Calculated properties

Compound  Case  Method  Remark  Energy (enthalpy) relative to AbBcBbA BcCaCcB stacking [meV per unit cell]  Interlayer spacing d (between the facing atomic planes) [Å]
parallel bilayer of MoSi2N4 in AbBcBbA AbBcBbA stacking  out-of-plane pressure of 8 GPa, stacking labeled bottom to top, anions in uppercase  LDA  not checked against measurements  208.99  2.967